First-principles data

According to PBEsol, a neutral Zr vacancy in ZrO2 in Pca21 (24-atom cell, O-rich) (remark: doubtful) has a ΔEf of 6.1 eV. According to PBE, a neutral H interstitial in Ga3Al2P4As in Cm (30-atom cell, from the pure elements) (remark: doubtful: it includes the strain energy of another functional's geometry) has a ΔEf of 2.0 eV. According to PBE, a neutral Nb interstitial (Nb_i) in TaNbO5 (tantalum niobium oxide) in P2_1/m, No. 11 (28-atom supercell, elemental reference states) has a ΔEf of 1.8 eV. At the rev-vdW-DF2 level, neutral N at an interstitial site (N_i) in fcc silver (27-atom supercell, elemental reference states) (remark: doubtful: it includes the strain energy of another functional's geometry) shows a ΔEf of 3.0 eV.